At the r2SCAN+rVV10 level, Ta2PtTe7 [C2/m] shows a platinum 5d density of states at the Fermi energy per eV per platinum atom of 0.041, a tantalum 5d density of states at the Fermi energy per eV per tantalum atom of 0.27, a tellurium 5s density of states at the Fermi energy per eV per tellurium atom of 0.004 and a tellurium 5p density of states at the Fermi energy per eV per tellurium atom of 0.12.